Simulation summary

We ran hybrid DFT (HSE06) on rhombohedral Ni1 O6 Pt1 Sr2 (space group R-3, #148) (remark: doubtful: it includes the strain energy of another functional's geometry) and found that its formation energy is -1.49 eV/atom.
We ran DFT (PBEsol) on rhombohedral Ge2 Si3 Sn5 (space group R3m, #160) and found that its formation energy is 0.11 eV/atom.
When orthorhombic Au1 O7 S2 Ta1 (space group Cmcm, #63) is calculated with MACE-MPA-0+D3(BJ) (machine-learned potential), the formation energy is -1.57 eV/atom.
When monoclinic Ga2 La3 Li2 (space group C2/m, #12) is calculated with hybrid DFT (HSE06), the formation energy is -0.34 eV/atom.
When triclinic CuS2C2O6H6 (space group P-1, #2) is calculated with r²SCAN+D3(BJ), the formation energy is -0.78 eV/atom.
We ran PET-OMat-S (machine-learned potential) on cubic aluminium antimonide (space group Pa-3, #205) and found that its formation energy is -0.04 eV/atom. As measured, AlSb (sphalerite, F-43m) has a formation enthalpy of -12.44 kcal/mol (298 K, extrapolated from 800 K with constant ΔCp, solid-electrolyte emf).
When rhombohedral Ag1 Cr6 Se8 (space group R-3, #148) is calculated with DFT (LDA), the formation energy is -0.42 eV/atom.
When tetragonal Cu4 Lu1 (space group I4/m, #87) is calculated with r²SCAN+rVV10, the formation energy is -0.13 eV/atom.
When orthorhombic Ni1 Pd1 Rh4 (space group Amm2, #38) is calculated with DFT (r2SCAN), the formation energy is 0.08 eV/atom.
When orthorhombic Co5 Ta2 W1 (space group Pmmm, #47) is calculated with SevenNet-0 (machine-learned potential), the formation energy is -0.18 eV/atom.
When orthorhombic Ga2 O5 Si1 (space group Cmcm, #63) is calculated with DFT (PBEsol), the formation energy is -2.23 eV/atom.
When Fe5Ge (space group P-3m1) (spins ferromagnetic) is calculated with DFT (PBEsol), the formation energy is -0.11 eV/atom.
We ran PET-OMat-S (machine-learned potential) on Nb6Mo5Ti (space group Immm) and found that its formation energy is -0.08 eV/atom.
When tetragonal Co4 Cr3 Fe1 (space group I4/mmm, #139) is calculated with DFT (PBEsol) (remark: doubtful), the formation energy is 0.00 eV/atom.
When rhombohedral C2 Si1 Ti1 (space group R3m, #160) is calculated with SevenNet-0 (machine-learned potential), the formation energy is -0.25 eV/atom.
We ran DFT (LDA) on tetragonal Cu1 Li8 (space group I4/mmm, #139) (remark: doubtful: it includes the strain energy of another functional's geometry) and found that its formation energy is 0.03 eV/atom.
We ran DFT (LDA) on monoclinic barium indium oxide (space group C2/m, #12) (remark: doubtful: it includes the strain energy of another functional's geometry) and found that its formation energy is -2.28 eV/atom.
When cubic Co2 Mg1 Si1 (space group Fm-3m, #225) is calculated with DFT (PBEsol), the formation energy is -0.36 eV/atom.
We ran SOGGA11 on orthorhombic Ge4 Hf2 Ni4 W1 (space group Immm, #71) (remark: doubtful: it includes the strain energy of another functional's geometry) and found that its formation energy is -0.41 eV/atom.
When LiAgGa2Sn2Se8 (space group Imm2) is calculated with DFT (r2SCAN), the formation energy is -0.56 eV/atom.
We ran PBEsol+SOC on tetragonal Ga3 Y1 (space group I4/mmm, #139) (remark: doubtful: it includes the strain energy of another functional's geometry) and found that its formation energy is -0.52 eV/atom.
When monoclinic Rb2 Te5 (space group C2/m, #12) is calculated with hybrid DFT (HSE06), the formation energy is -0.60 eV/atom.
We ran DFT (LDA) on cubic antiperovskite Na3SeH and found that its formation energy is -0.82 eV/atom.
When monoclinic Al1 Ga1 In4 Sb6 (space group Cm, #8) is calculated with DFT (PBEsol), the formation energy is -0.08 eV/atom.